Simulation summary

Crystal & Symmetry & Theory & εs & experiment \\
\hline
galena (lead sulfide) & Fm-3m & r2SCAN and r2SCAN+rVV10 & 194.0 & static permittivity = 172 (300 K) \\